Simulation summary

## Zn4S2SeTe (space group Pm), -2.4% biaxial strain in the (001) plane
GW (G₀W₀@r2SCAN) results
calculated E_g: 1.83 eV

## C₂Cl₄N₃P (space group Cmcm), (001) in-plane biaxial strain of -0.5%
HSE06+D3 results
calculated E_g: 4.93 eV

## Sn₃Te₄ (space group R3̄m), lattice fixed to that of Pt₃Te₄
HSE06 hybrid DFT results
calculated E_g: 0.00 eV

## neon (space group P6₃/mmc), at 1.5 GPa
PBE0 results
calculated E_g: 15.75 eV
experimental value: Ne (solid, Fm-3m) at ambient pressure: band gap = 21.4 eV (single crystal)

## RbNaZnS₂ (space group C2/c)
HSE06 hybrid DFT results
calculated E_g: 3.42 eV

## rhombohedral graphite (carbon), at 8 GPa
vdW-DF3-opt1 results
calculated E_g: 0.00 eV
experimental value: C (diamond, Fd-3m) at ambient pressure: band gap = 5.48 eV (0 K)

## Hf2MgC (space group Cmcm)
DFT (PBEsol) results
calculated E_g: 0.00 eV

## YAlCO (space group R3̄m)
HSE06 hybrid DFT results
calculated E_g: 1.28 eV

## Ba₃Cu₆SiGe₂ (space group C2/m), (001) in-plane biaxial strain of +1.5%
HSE06 hybrid DFT results
calculated E_g: 0.00 eV

## MoPtAl (space group Cmmm)
HISS+SOC results
remark: doubtful: it relaxed to a cell whose proportions differ from the given one's by over 8%
calculated E_g: 0.00 eV

## germanium tetrabromide (space group I4̄2m), at 4.5 GPa
RS-DDH results
calculated E_g: 4.38 eV

## LiHfNO (space group Pmmn)
WC results
calculated E_g: 1.88 eV